DFT results

With r2SCAN + spin-orbit coupling, we obtain for holes in BaTiN2 [P4/nmm] (remark: The undoped crystal's own electrons and holes change the coefficient by 10 μV/K or more up to 10¹⁸ per cm³ at 900 K, and the second set's often at heavier doping and lower temperature too. Those values hang on the gap, and on giving electrons and holes the same relaxation time. r2SCAN usually makes a gap too narrow. HSE06 gives these bands a gap of 1.74 eV) a Seebeck coefficient at 900 K (doping 1e+18 per cm³) of 334 μV/K, a Seebeck coefficient at 900 K (doping 1e+19 per cm³) of 569 μV/K, a Seebeck coefficient at 900 K (doping 1e+20 per cm³) of 379 μV/K and a Seebeck coefficient at 900 K (doping 1e+21 per cm³) of 185 μV/K.
Calculations on BaMn2FeSi2O9 [C2] with r2SCAN+U yield an isochoric specific heat at 298 K of 0.534 J/(g K).
With r2SCAN+U, we obtain for orthorhombic perovskite CaVO3 a thermal pressure at 300 K (a) of 5.1 MPa/K, a thermal pressure at 300 K (b) of 2.5 MPa/K and a thermal pressure at 300 K (c) of 5.6 MPa/K.
Calculations on Y2AgAuO4 [P-6m2] with r²SCAN (remark: signs depend on the cell's orientation) yield an ions' part of the Pockels coefficient (r22) of -0.10 pm/V.
With HSE06 + spin-orbit coupling, we obtain for hole carriers in Ca1 O2 Sr1 [R-3m] a Seebeck coefficient at 900 K (doping 1e+18 per cm³) of 850 μV/K, a Seebeck coefficient at 900 K (doping 1e+19 per cm³) of 652 μV/K, a Seebeck coefficient at 900 K (doping 1e+20 per cm³) of 455 μV/K and a Seebeck coefficient at 900 K (doping 1e+21 per cm³) of 265 μV/K.
With r2SCAN+rVV10, we obtain for YScSe3 [R3] (at 600 K) a lattice thermal conductivity of 1.7 W/(m K), an isotopically pure lattice thermal conductivity of 1.7 W/(m K), a lattice thermal conductivity in 100 nm grains of 1.3 W/(m K), a lattice thermal diffusivity of 1.1 mm²/s, an isochoric heat capacity of 1.54 MJ/(m³ K) and a heat capacity weighted anharmonic linewidth percent of frequency of 3.4.
With r²SCAN, we obtain for Cd1 S2 Zn1 [Pmc2_1] (at 300 K) a frequency below which heat is carried in 100 nm grains (50%) of 56 cm-1 and a frequency below which heat is carried in 100 nm grains (90%) of 128 cm-1.
With r²SCAN, we obtain for Ge10 Sc11 [I4/mmm] (at 600 K) a frequency below which heat is carried (50%) of 52 cm-1 and a frequency below which heat is carried (90%) of 135 cm-1.
With r2SCAN + spin-orbit coupling, we obtain for hole carriers in As3 Ga4 P1 [P-43m] a Seebeck coefficient at 900 K (doping 1e+18 per cm³) of 634 μV/K, a Seebeck coefficient at 900 K (doping 1e+19 per cm³) of 438 μV/K, a Seebeck coefficient at 900 K (doping 1e+20 per cm³) of 252 μV/K and a Seebeck coefficient at 900 K (doping 1e+21 per cm³) of 108 μV/K.
With r2SCAN+U, we obtain for Ge2 Mg1 Mn1 O6 [C2/c] a mean on site force constant (Mg) of 149 N/m, a mean on site force constant (Mn) of 155 N/m, a mean on site force constant (Ge) of 567 N/m and a mean on site force constant (O) of 257 N/m.
Calculations on Cl1 F1 O1 Pb2 [Cmme] with r²SCAN yield a vibrational free energy (50 K) of 30 meV/atom, a vibrational free energy (100 K) of 24 meV/atom, a vibrational free energy (200 K) of 0.0 meV/atom, a vibrational free energy (298 K) of -34 meV/atom, a vibrational free energy (600 K) of -181 meV/atom and a vibrational free energy (1000 K) of -436 meV/atom.
With r2SCAN+U, we obtain for MnPd3O6 [Cmmm] a nearest neighbours (Pd–O) of 1.96 Å and a nearest neighbours (Mn–O) of 2.19 Å.
Calculations on α-AgCuPO4 with r²SCAN yield a vibrational free energy (50 K) of 75 meV/atom, a vibrational free energy (100 K) of 73 meV/atom, a vibrational free energy (200 K) of 60 meV/atom, a vibrational free energy (298 K) of 41 meV/atom, a vibrational free energy (600 K) of -53 meV/atom and a vibrational free energy (1000 K) of -231 meV/atom.
With r²SCAN, we obtain for Ba3 Ir1 Mg1 O6 [R-3c] a mean phonon frequency (Ba) of 109 cm-1, a mean phonon frequency (Mg) of 276 cm-1, a mean phonon frequency (Ir) of 184 cm-1 and a mean phonon frequency (O) of 371 cm-1.
With r2SCAN + spin-orbit coupling, we obtain for Bi1 Sb3 Te6 [R3m] (remark: The undoped crystal's own electrons and holes change the coefficient by 10 μV/K or more up to 10¹⁹ per cm³ at 300 K, up to 10¹⁹ at 600 K and up to 10²⁰ at 900 K, and the second set's often at heavier doping and lower temperature too. Those values hang on the gap, and on giving electrons and holes the same relaxation time. r2SCAN usually makes a gap too narrow. HSE06 gives these bands a gap of 0.12 eV) a undoped carriers of each sign (300 K) of 1.6e+18 per cm³, a undoped carriers of each sign (600 K) of 1.3e+19 per cm³ and a undoped carriers of each sign (900 K) of 3.7e+19 per cm³.
Calculations on Li2Mn(SO4)2 [P21/c] with r2SCAN+U yield a rms displacement along one axis at 298 K (Li) of 0.127 Å, a rms displacement along one axis at 298 K (Mn) of 0.096 Å, a rms displacement along one axis at 298 K (S) of 0.087 Å and a rms displacement along one axis at 298 K (O) of 0.115 Å.
Calculations on holes in Na(H3PO4)(HSO4) [P21] with HSE06 + spin-orbit coupling (remark: The holes are so heavy that they may hop rather than move in bands, which the calculation assumes) yield a Seebeck coefficient at 600 K (doping 1e+18 per cm³) of 833 μV/K, a Seebeck coefficient at 600 K (doping 1e+19 per cm³) of 635 μV/K, a Seebeck coefficient at 600 K (doping 1e+20 per cm³) of 436 μV/K and a Seebeck coefficient at 600 K (doping 1e+21 per cm³) of 235 μV/K.
Calculations on Ag2 Ga1 Sb1 Se4 [I-4] with r2SCAN and r2SCAN+rVV10 yield a refractive indices for light polarised (across c) of 3.021 and a refractive indices for light polarised (along c) of 3.108.
Calculations on As1 Cu1 O2 [C2] with HSE06 yield an electronic permittivity of 4.07, a refractive index of 2.02, a birefringence of 0.143, a reflectance below the gap of 0.114 and an electronic polarisability of 7.09 Å³ per formula unit.
With r2SCAN+rVV10 and r2SCAN, we obtain for BaAg2SnSe3S [P1] (remark: signs depend on the cell's orientation) a piezoelectric stress coefficient (e11) of 0.23 C/m², a piezoelectric stress coefficient (e12) of -0.04 C/m², a piezoelectric stress coefficient (e13) of -0.06 C/m², a piezoelectric stress coefficient (e14) of -0.01 C/m², a piezoelectric stress coefficient (e15) of -0.05 C/m² and a piezoelectric stress coefficient (e16) of 0.04 C/m².
With HSE06 + spin-orbit coupling, we obtain for mobile electrons in Ba1 Mg3 Sn2 [C2/m] a Seebeck coefficient at 300 K (doping 1e+18 per cm³) of 14 μV/K, a Seebeck coefficient at 300 K (doping 1e+19 per cm³) of 14 μV/K, a Seebeck coefficient at 300 K (doping 1e+20 per cm³) of 13 μV/K and a Seebeck coefficient at 300 K (doping 1e+21 per cm³) of -11 μV/K.
With r²SCAN, we obtain for In1 Ni1 Tb1 [P-62m] a mean on site force constant (Tb) of 92 N/m, a mean on site force constant (Ni) of 67 N/m and a mean on site force constant (In) of 103 N/m.
Calculations on mobile electrons in Ba1 O3 Zr1 [I4/mcm] with HSE06 + spin-orbit coupling yield a Seebeck coefficient at 900 K (doping 1e+18 per cm³) of -688 μV/K, a Seebeck coefficient at 900 K (doping 1e+19 per cm³) of -490 μV/K, a Seebeck coefficient at 900 K (doping 1e+20 per cm³) of -296 μV/K and a Seebeck coefficient at 900 K (doping 1e+21 per cm³) of -128 μV/K.
With r2SCAN + spin-orbit coupling, we obtain for hole carriers in Ge1 O6 S2 [P2_1/c] (remark: The holes are so heavy that they may hop rather than move in bands, which the calculation assumes) a Seebeck coefficient at 600 K (doping 1e+18 per cm³) of 865 μV/K, a Seebeck coefficient at 600 K (doping 1e+19 per cm³) of 666 μV/K, a Seebeck coefficient at 600 K (doping 1e+20 per cm³) of 468 μV/K and a Seebeck coefficient at 600 K (doping 1e+21 per cm³) of 269 μV/K.